{"formula": "LiGaBr4", "sg": "P21/c", "xc": "r²SCAN+rVV10", "shear modulus of elasticity [GPa]": 9, "Young's modulus (Y) [GPa]": 22}
{"formula": "ScNiGa", "sg": "No. 62", "xc": "r²SCAN", "shear modulus of elasticity [GPa]": 31, "Young's modulus (Y) [GPa]": 86}
{"formula": "Sr2Mn2NCl5", "sg": "P-421m", "xc": "r²SCAN+U+rVV10", "shear modulus of elasticity [GPa]": 17, "Young's modulus (Y) [GPa]": 44}
{"formula": "ZrTaN3", "sg": "No. 62", "xc": "r²SCAN", "shear modulus of elasticity [GPa]": 147.1, "Young's modulus (Y) [GPa]": 375}
{"formula": "NaSrAs", "sg": "No. 129", "xc": "r²SCAN", "shear modulus of elasticity [GPa]": 26, "Young's modulus (Y) [GPa]": 64}
{"formula": "Cs2Ca5ClF11", "sg": "No. 65", "xc": "r²SCAN", "shear modulus of elasticity [GPa]": 22, "Young's modulus (Y) [GPa]": 59}
{"formula": "double perovskite NaLaMgWO6", "sg": "No. 4", "xc": "r²SCAN", "shear modulus of elasticity [GPa]": 73.7, "Young's modulus (Y) [GPa]": 187}
{"formula": "Ac3Fe2Ge6", "sg": "No. 115", "xc": "r²SCAN", "shear modulus of elasticity [GPa]": 36, "Young's modulus (Y) [GPa]": 92}
{"formula": "MgSb2S4", "sg": "No. 12", "xc": "r²SCAN+rVV10", "shear modulus of elasticity [GPa]": 11, "Young's modulus (Y) [GPa]": 30}
{"formula": "HfMoMn4", "sg": "F-43m", "xc": "r²SCAN", "shear modulus of elasticity [GPa]": 83, "Young's modulus (Y) [GPa]": 200}
{"formula": "Mn3Fe4Pd", "sg": "No. 69", "xc": "r²SCAN", "shear modulus of elasticity [GPa]": 65, "Young's modulus (Y) [GPa]": 168}
{"formula": "CuBO2", "sg": "No. 122", "xc": "r²SCAN", "shear modulus of elasticity [GPa]": 80, "Young's modulus (Y) [GPa]": 214}
{"formula": "Co2Pd3ZnAl3", "sg": "I4mm", "xc": "r²SCAN", "shear modulus of elasticity [GPa]": 57, "Young's modulus (Y) [GPa]": 152}
{"formula": "PaSb", "sg": "No. 166", "xc": "r²SCAN+rVV10", "shear modulus of elasticity [GPa]": 40, "Young's modulus (Y) [GPa]": 103}
{"formula": "MnCo3Ni4B4", "sg": "No. 164", "xc": "r²SCAN", "shear modulus of elasticity [GPa]": 81, "Young's modulus (Y) [GPa]": 216}
{"formula": "Ni2B", "sg": "No. 180", "xc": "r²SCAN", "shear modulus of elasticity [GPa]": 107.4, "Young's modulus (Y) [GPa]": 286}